Computed values

| crystal | case | method | result |
|---|---|---|---|
| wurtzite AlN in which Mg replaces 8.33% of the cations and O replaces 8.33% of the anions | stress-free, one quasi-random Al44Mg4N44O4 cell, uniform polarization reversal through the layered hexagonal structure | r2SCAN | half of the polarisation reversal 2P_s along the c-axis 128.5 μC/cm² |
| wurtzite ZnO doped with 8.33% Mg on the cation sites | stress-free, one quasi-random Zn44Mg4O48 cell, uniform polarization reversal through the layered hexagonal structure | r2SCAN+rVV10 | half of the polarisation reversal 2P_s along the c-axis 84.8 μC/cm²; average anion displacement relative to the cations 1.242 Å; effective anion charge averaged over the switching path -2.00 e |
| wurtzite Al₀.₆₇Sc₀.₃₃N doped with 33.3% Ga on the cation sites | stress-free, one quasi-random Sc16Al16Ga16N48 cell, uniform polarization reversal through the layered hexagonal structure | r2SCAN | half of the polarisation reversal 2P_s along the c-axis 115.0 μC/cm² |
| wurtzite Al₀.₆₇Sc₀.₃₃N doped with 16.7% B on the cation sites | (0001) film at -3% biaxial strain, one quasi-random Al24Sc16B8N48 cell, uniform polarization reversal through the layered hexagonal structure | r2SCAN | half of the polarisation reversal 2P_s along the c-axis 119.2 μC/cm² |
| wurtzite AlN with 8.33% Y on the cation sublattice, the Y atoms occupying only every other basal plane | stress-free, Al44Y4N48 cell, uniform polarization reversal through the layered hexagonal structure | PBEsol | half of the polarisation reversal 2P_s along the c-axis 126.3 μC/cm² |
| wurtzite AlN doped with 33.3% Gd on the cation sites | (0001) film at +1% biaxial strain, one quasi-random Al32Gd16N48 cell, uniform polarization reversal through the layered hexagonal structure | r2SCAN+rVV10 | half of the polarisation reversal 2P_s along the c-axis 103.0 μC/cm²; average anion displacement relative to the cations 1.099 Å; effective anion charge averaged over the switching path -3.01 e |
| wurtzite AlN doped with 16.7% Gd on the cation sites | (0001) film at -2% biaxial strain, one quasi-random Al40Gd8N48 cell, uniform polarization reversal through the layered hexagonal structure | r2SCAN | half of the polarisation reversal 2P_s along the c-axis 131.0 μC/cm² |
| wurtzite Al0.67Sc0.33N with Gd on 4.17% of the cation sites | stress-free, one quasi-random Al30Sc16Gd2N48 cell, uniform polarization reversal through the layered hexagonal structure | PBEsol | half of the polarisation reversal 2P_s along the c-axis 104.1 μC/cm² |
| wurtzite Al0.67Sc0.33N with Y on 8.33% of the cation sites | (0001) film at -1% biaxial strain, one quasi-random Al28Sc16Y4N48 cell, uniform polarization reversal through the layered hexagonal structure | PBEsol | half of the polarisation reversal 2P_s along the c-axis 106.4 μC/cm² |
| wurtzite AlN with Sc on 25% of the cation sites | (0001) film at +1% biaxial strain, one quasi-random Al36Sc12N48 cell, uniform polarization reversal through the layered hexagonal structure | PBEsol | half of the polarisation reversal 2P_s along the c-axis 108.8 μC/cm² |
| wurtzite GaN doped with 33.3% Y on the cation sites | (0001) film at -1% biaxial strain, one quasi-random Ga32Y16N48 cell, uniform polarization reversal through the layered hexagonal structure | r2SCAN | half of the polarisation reversal 2P_s along the c-axis 111.3 μC/cm² |
| wurtzite GaN doped with 50% Sc on the cation sites | (0001) film at 0% biaxial strain, one quasi-random Ga24Sc24N48 cell, uniform polarization reversal through the layered hexagonal structure | r2SCAN | half of the polarisation reversal 2P_s along the c-axis 102.9 μC/cm² |